Calculated properties

Within the study of adsorption in HSE06+D4 (starting from r2SCAN+rVV10's structures), the (10-1) surface plane of patrónite (vanadium tetrasulfide) is found to have a CO adsorption energy (HSE06+D4) of -0.19 eV.